[HSE06] wurtzite GaN (space group P6₃mc, no. 186), pair made of a Sc dopant on a Ga site and a Mn dopant on a Ga site, charge 0, spin 2, about Cs symmetry, nucleus: Sc with 4 N at 2.05 to 2.09 Å, part of the defect, 3.17 Å from the atom with the most spin (remark: not checked against measurements): eQV_zz/h at the ⁴⁵Sc nucleus = -6.09 MHz, η = 0.42
[r2SCAN on HSE06 geometries] 4H-SiC (space group P6₃mc, no. 186), pair made of a C monovacancy and a Sc dopant on a Si site, 4H polytype, charge 0, spin 1/2, on the hexagonal site of C and the quasi-cubic site of Si, about Cs symmetry, nucleus: Sc with 4 C at 2.13 to 2.91 Å, part of the defect, 2.84 Å from the atom with the most spin (remark: not checked against measurements): eQV_zz/h at the ⁴⁵Sc nucleus = -7.10 MHz
[r2SCAN on HSE06 geometries] ZrHfO₄ (space group Pc, no. 7), pair made of an Y dopant on a Zr site and a Sc dopant on a Hf site, polar orthorhombic phase, Hf and Zr in alternate (001) planes, charge -1, spin 1/2, about C1 symmetry, nucleus: Sc with 7 O at 2.11 to 2.33 Å, part of the defect, 2.12 Å from the atom with the most spin (remark: not checked against measurements; this charge is never the stable one): eQV_zz/h at the ⁴⁵Sc nucleus = -13.4 MHz
[PBEsol on HSE06 geometries] C (space group Fd3̄m, no. 227), substitutional Sc dopant, charge 0, spin 1/2, about Cs symmetry, nucleus: Sc with 12 C at 1.86 to 2.64 Å, part of the defect, 1.86 Å from the atom with the most spin (remark: not checked against measurements): eQV_zz/h at the ⁴⁵Sc nucleus = 12.9 MHz
[r2SCAN on HSE06 geometries] baddeleyite (ZrO₂), pair made of a Sc dopant on a Zr site and an Al dopant on a Zr site, charge -1, spin 1/2, about C1 symmetry, nucleus: Sc with 7 O at 2.06 to 2.37 Å, part of the defect, 2.37 Å from the atom with the most spin (remark: not checked against measurements; this charge is never the stable one): eQV_zz/h at the ⁴⁵Sc nucleus = -17.4 MHz
[DD-PBE0 on HSE06 geometries] cassiterite (SnO₂), Sc dopant on a Sn site, charge +1, spin 1, about C2v symmetry, nucleus: Sc with 6 O at 2.01 to 2.27 Å, part of the defect, 2.27 Å from the atom with the most spin (remark: not checked against measurements): eQV_zz/h at the ⁴⁵Sc nucleus = -29.2 MHz
[HSE06] polar orthorhombic HfO₂ (space group Pca2₁, no. 29), pair made of a Sc dopant on a Hf site and a Mg dopant on a Hf site, charge 0, spin 1/2, about C1 symmetry, nucleus: Sc with 6 O at 2.02 to 2.26 Å, part of the defect, 4.17 Å from the atom with the most spin (remark: not checked against measurements; a lower, rearranged state exists; the electron may be partly the host's own; the sign means little, as η is near 1): eQV_zz/h at the ⁴⁵Sc nucleus = -18.4 MHz, η = 0.90